With r²SCAN, we obtain for Ti2AlN on SiGe(001) a specific interface energy γi of -0.38 J m-2.
With r²SCAN, we obtain for a Rh2Ge/c-BN(001) stack a specific interface energy γi of 4.28 J m-2.